According to r2SCAN molecular dynamics, the recoil ejection of MoF from the surface of single layer of MoS<sub>2</sub>, modified by S→F substitution at 2.9 per nm² (Mo at z<sub>top</sub> − 1.53 Å (z<sub>top</sub> = highest atom), MoF kicked as one unit along the outward normal with its shared ligands, bonded to the surface via 5 Mo-S and 1 F-Mo, A = 1.40 nm², T = 0 K, 14.24 eV recoil, single trajectory) has a height gain of the MoF after 117.69 fs of 3.55 Å, a height gain of the MoF after 142.1 fs of 4.06 Å, a height gain of the MoF after 168.25 fs of 4.51 Å, a height gain of the MoF after 204.14 fs of 5.01 Å and a height gain of the MoF after 249.91 fs of 5.52 Å.